Simulation summary

Mn3FeS6 (P1, No. 1), temperature: 300 by Boltzmann equation in r2SCAN (remark: without scattering by spins) → average κL at 300 K (BTE, r2SCAN) 1.97 W/m·K, lattice thermal conductivity along the least conductive direction at 300 K (BTE, r2SCAN) 1.59 W/m·K, anisotropy factor κ_lat(max)/κ_lat(min) at T = 300 K from the BTE with the r2SCAN meta-GGA 1.47
AgZn2InTe4 (I-4, No. 82), temperature: 300 by Boltzmann equation in r2SCAN → average κL at 300 K (BTE, r2SCAN) 3.79 W/m·K, lattice thermal conductivity along the least conductive direction at 300 K (BTE, r2SCAN) 3.73 W/m·K, anisotropy factor κ_lat(max)/κ_lat(min) at T = 300 K from the BTE with the r2SCAN meta-GGA 1.03, ⟨Γ/ω⟩ (phonon BTE, r2SCAN, 300 K) 1.64 %, off-diagonal share of the lattice thermal conductivity at 300 K from r2SCAN Boltzmann transport 2.28 %
AgCu2AsTe4 (I-4, No. 82), temperature: 300 by Boltzmann equation in r2SCAN+rVV10 (remark: without scattering by electrons; metallic, and in good metals electrons carry most of the heat; the lattice part leaves out scattering by electrons, so may be too high) → average κL at 300 K (BTE, r2SCAN) 2.10 W/m·K, lattice thermal conductivity along the least conductive direction at 300 K (BTE, r2SCAN) 1.84 W/m·K, anisotropy factor κ_lat(max)/κ_lat(min) at T = 300 K from the BTE with the r2SCAN meta-GGA 1.21
CuGeAsTe (Pca2_1, No. 29), temperature: 300 by Boltzmann equation in r2SCAN+rVV10 (remark: without scattering by electrons) → average κL at 300 K (BTE, r2SCAN) 7.26 W/m·K, lattice thermal conductivity along the least conductive direction at 300 K (BTE, r2SCAN) 6.94 W/m·K, anisotropy factor κ_lat(max)/κ_lat(min) at T = 300 K from the BTE with the r2SCAN meta-GGA 1.07
ScSbS3 (Pnma, No. 62), temperature: 300 by Boltzmann equation in r2SCAN+rVV10 → average κL at 300 K (BTE, r2SCAN) 2.65 W/m·K, lattice thermal conductivity along the least conductive direction at 300 K (BTE, r2SCAN) 1.12 W/m·K, anisotropy factor κ_lat(max)/κ_lat(min) at T = 300 K from the BTE with the r2SCAN meta-GGA 4.75, ⟨Γ/ω⟩ (phonon BTE, r2SCAN, 300 K) 2.39 %, off-diagonal share of the lattice thermal conductivity at 300 K from r2SCAN Boltzmann transport 7.87 %
CuAlSeS (Cc, No. 9), temperature: 300 by Boltzmann equation in r2SCAN → average κL at 300 K (BTE, r2SCAN) 6.02 W/m·K, lattice thermal conductivity along the least conductive direction at 300 K (BTE, r2SCAN) 5.41 W/m·K, anisotropy factor κ_lat(max)/κ_lat(min) at T = 300 K from the BTE with the r2SCAN meta-GGA 1.26, ⟨Γ/ω⟩ (phonon BTE, r2SCAN, 300 K) 2.32 %, off-diagonal share of the lattice thermal conductivity at 300 K from r2SCAN Boltzmann transport 2.08 %
LaScTeO6 (P312, No. 149), temperature: 300, grain: 20 by Boltzmann equation in r2SCAN → average κL at 300 K (BTE, r2SCAN) 6.33 W/m·K, lattice thermal conductivity along the least conductive direction at 300 K (BTE, r2SCAN) 5.77 W/m·K, anisotropy factor κ_lat(max)/κ_lat(min) at T = 300 K from the BTE with the r2SCAN meta-GGA 1.15, ⟨Γ/ω⟩ (phonon BTE, r2SCAN, 300 K) 1.30 %, off-diagonal share of the lattice thermal conductivity at 300 K from r2SCAN Boltzmann transport 2.93 %, average lattice thermal conductivity at 300 K for a grain size of 20 nm (r2SCAN) 2.92 W/m·K
ordered ZnTe0.125Se0.875 (F-43m, No. 216) by Boltzmann equation in r2SCAN → average κL at 300 K (BTE, r2SCAN) 13.54 W/m·K, lattice thermal conductivity along the least conductive direction at 300 K (BTE, r2SCAN) 13.54 W/m·K, anisotropy factor κ_lat(max)/κ_lat(min) at T = 300 K from the BTE with the r2SCAN meta-GGA 1.00, ⟨Γ/ω⟩ (phonon BTE, r2SCAN, 300 K) 0.97 %
CuIn3Se5 (C222_1, No. 20), temperature: 300 by Boltzmann equation in r2SCAN → average κL at 300 K (BTE, r2SCAN) 3.31 W/m·K, smallest principal value of the lattice thermal conductivity tensor at 300 K calculated with the r²SCAN functional 2.77 W/m·K, anisotropy factor κ_lat(max)/κ_lat(min) at T = 300 K from the BTE with the r2SCAN meta-GGA 1.32, ⟨Γ/ω⟩ (phonon BTE, r2SCAN, 300 K) 1.92 %, off-diagonal share of the lattice thermal conductivity at 300 K from r2SCAN Boltzmann transport 3.71 %
CdAlSbS (Pmn21), temperature: 300 by Boltzmann equation in r2SCAN+rVV10 → average κL at 300 K (BTE, r2SCAN) 8.12 W/m·K, lattice thermal conductivity along the least conductive direction at 300 K (BTE, r2SCAN) 6.48 W/m·K, anisotropy factor κ_lat(max)/κ_lat(min) at T = 300 K from the BTE with the r2SCAN meta-GGA 1.49, ⟨Γ/ω⟩ (phonon BTE, r2SCAN, 300 K) 1.16 %, off-diagonal share of the lattice thermal conductivity at 300 K from r2SCAN Boltzmann transport 0.56 %
Ba2CrNbO6 (R-3m), temperature: 300 by Boltzmann equation in r2SCAN (remark: without scattering by spins) → average κL at 300 K (BTE, r2SCAN) 3.82 W/m·K, smallest principal value of the lattice thermal conductivity tensor at 300 K calculated with the r²SCAN functional 3.75 W/m·K, κL,max/κL,min (r2SCAN, 300 K) 1.06
ordered AlSb0.5P0.5 (P-4m2, No. 115), temperature: 300, grain: 20 by Boltzmann equation in r2SCAN → average κL at 300 K (BTE, r2SCAN) 44.36 W/m·K, lattice thermal conductivity along the least conductive direction at 300 K (BTE, r2SCAN) 33.52 W/m·K, anisotropy factor κ_lat(max)/κ_lat(min) at T = 300 K from the BTE with the r2SCAN meta-GGA 1.48, ⟨Γ/ω⟩ (phonon BTE, r2SCAN, 300 K) 0.35 %, off-diagonal share of the lattice thermal conductivity at 300 K from r2SCAN Boltzmann transport 0.08 %, average lattice thermal conductivity at 300 K for a grain size of 20 nm (r2SCAN) 6.27 W/m·K
silver aluminum telluride (AgAlTe2) (I-42d, No. 122), temperature: 300 by Boltzmann equation in r2SCAN → average κL at 300 K (BTE, r2SCAN) 1.64 W/m·K, lattice thermal conductivity along the least conductive direction at 300 K (BTE, r2SCAN) 1.59 W/m·K, anisotropy factor κ_lat(max)/κ_lat(min) at T = 300 K from the BTE with the r2SCAN meta-GGA 1.04, ⟨Γ/ω⟩ (phonon BTE, r2SCAN, 300 K) 2.55 %, off-diagonal share of the lattice thermal conductivity at 300 K from r2SCAN Boltzmann transport 4.90 %
Ag2HgSiTe4 (I-4, No. 82), temperature: 300 by Boltzmann equation in r2SCAN+rVV10 → average κL at 300 K (BTE, r2SCAN) 0.38 W/m·K, lattice thermal conductivity along the least conductive direction at 300 K (BTE, r2SCAN) 0.37 W/m·K, anisotropy factor κ_lat(max)/κ_lat(min) at T = 300 K from the BTE with the r2SCAN meta-GGA 1.02, ⟨Γ/ω⟩ (phonon BTE, r2SCAN, 300 K) 7.96 %, off-diagonal share of the lattice thermal conductivity at 300 K from r2SCAN Boltzmann transport 28.72 %
AgPN2 (I-42d, No. 122), temperature: 300 by Boltzmann equation in r2SCAN+rVV10 → average κL at 300 K (BTE, r2SCAN) 17.08 W/m·K, lattice thermal conductivity along the least conductive direction at 300 K (BTE, r2SCAN) 16.58 W/m·K, anisotropy factor κ_lat(max)/κ_lat(min) at T = 300 K from the BTE with the r2SCAN meta-GGA 1.05, ⟨Γ/ω⟩ (phonon BTE, r2SCAN, 300 K) 1.50 %, off-diagonal share of the lattice thermal conductivity at 300 K from r2SCAN Boltzmann transport 2.00 %
ordered CdSe0.8S0.2 (I-4, No. 82), temperature: 300 by Boltzmann equation in r2SCAN → average κL at 300 K (BTE, r2SCAN) 7.38 W/m·K, lattice thermal conductivity along the least conductive direction at 300 K (BTE, r2SCAN) 6.29 W/m·K, anisotropy factor κ_lat(max)/κ_lat(min) at T = 300 K from the BTE with the r2SCAN meta-GGA 1.26, mean phonon Γ/ω (r2SCAN, 300 K) 2.6 %
Y2O2Te (C2/c), temperature: 300 by Boltzmann equation in r2SCAN → average κL at 300 K (BTE, r2SCAN) 5.13 W/m·K, lattice thermal conductivity along the least conductive direction at 300 K (BTE, r2SCAN) 2.44 W/m·K, anisotropy factor κ_lat(max)/κ_lat(min) at T = 300 K from the BTE with the r2SCAN meta-GGA 2.78, mean phonon Γ/ω (r2SCAN, 300 K) 1.7 %, off-diagonal share of the lattice thermal conductivity at 300 K from r2SCAN Boltzmann transport 4.49 %
ScInTe3 (R3m, No. 160), temperature: 300 by Boltzmann equation in r2SCAN+rVV10 → average κL at 300 K (BTE, r2SCAN) 4.27 W/m·K, lattice thermal conductivity along the least conductive direction at 300 K (BTE, r2SCAN) 1.38 W/m·K, anisotropy factor κ_lat(max)/κ_lat(min) at T = 300 K from the BTE with the r2SCAN meta-GGA 4.14, ⟨Γ/ω⟩ (phonon BTE, r2SCAN, 300 K) 1.22 %, off-diagonal share of the lattice thermal conductivity at 300 K from r2SCAN Boltzmann transport 0.94 %
CdMn4Se8 (F-43m, No. 216), temperature: 300 by Boltzmann equation in r2SCAN (remark: without scattering by electrons or spins; metallic, and in good metals electrons carry most of the heat; the lattice part leaves out scattering by electrons, so may be too high) → average κL at 300 K (BTE, r2SCAN) 2.63 W/m·K, lattice thermal conductivity along the least conductive direction at 300 K (BTE, r2SCAN) 2.63 W/m·K, anisotropy factor κ_lat(max)/κ_lat(min) at T = 300 K from the BTE with the r2SCAN meta-GGA 1.00
Y2CTe (R-3m, No. 166), temperature: 300 by Boltzmann equation in r2SCAN (remark: without scattering by electrons; metallic, and in good metals electrons carry most of the heat; the lattice part leaves out scattering by electrons, so may be too high) → average κL at 300 K (BTE, r2SCAN) 6.05 W/m·K, lattice thermal conductivity along the least conductive direction at 300 K (BTE, r2SCAN) 5.39 W/m·K, anisotropy factor κ_lat(max)/κ_lat(min) at T = 300 K from the BTE with the r2SCAN meta-GGA 1.37
MgBe2Se3 (Cmc2_1, No. 36), temperature: 300 by Boltzmann equation in r2SCAN+rVV10 → average κL at 300 K (BTE, r2SCAN) 19.54 W/m·K, lattice thermal conductivity along the least conductive direction at 300 K (BTE, r2SCAN) 18.18 W/m·K, anisotropy factor κ_lat(max)/κ_lat(min) at T = 300 K from the BTE with the r2SCAN meta-GGA 1.12, ⟨Γ/ω⟩ (phonon BTE, r2SCAN, 300 K) 0.54 %, off-diagonal share of the lattice thermal conductivity at 300 K from r2SCAN Boltzmann transport 0.67 %
cadmium tin phosphide chalcopyrite by Boltzmann equation in r2SCAN → average κL at 300 K (BTE, r2SCAN) 17.23 W/m·K, lattice thermal conductivity along the least conductive direction at 300 K (BTE, r2SCAN) 16.98 W/m·K, anisotropy factor κ_lat(max)/κ_lat(min) at T = 300 K from the BTE with the r2SCAN meta-GGA 1.04, ⟨Γ/ω⟩ (phonon BTE, r2SCAN, 300 K) 0.48 %, off-diagonal share of the lattice thermal conductivity at 300 K from r2SCAN Boltzmann transport 0.60 % [lab value: thermal conductivity 14 W/(m K) (chalcopyrite, 300 K)]
SrAl2SiO3N2 (P2_12_12_1, No. 19) by Boltzmann equation in r2SCAN → average κL at 300 K (BTE, r2SCAN) 2.81 W/m·K, lattice thermal conductivity along the least conductive direction at 300 K (BTE, r2SCAN) 2.21 W/m·K, anisotropy factor κ_lat(max)/κ_lat(min) at T = 300 K from the BTE with the r2SCAN meta-GGA 1.43, ⟨Γ/ω⟩ (phonon BTE, r2SCAN, 300 K) 1.82 %, off-diagonal share of the lattice thermal conductivity at 300 K from r2SCAN Boltzmann transport 23.80 %
ordered Mg0.25Cd0.25Zn0.5Te (I-4, No. 82), temperature: 300 by Boltzmann equation in r2SCAN+rVV10 → average κL at 300 K (BTE, r2SCAN) 6.66 W/m·K, lattice thermal conductivity along the least conductive direction at 300 K (BTE, r2SCAN) 6.46 W/m·K, anisotropy factor κ_lat(max)/κ_lat(min) at T = 300 K from the BTE with the r2SCAN meta-GGA 1.04, ⟨Γ/ω⟩ (phonon BTE, r2SCAN, 300 K) 1.15 %, off-diagonal share of the lattice thermal conductivity at 300 K from r2SCAN Boltzmann transport 1.12 %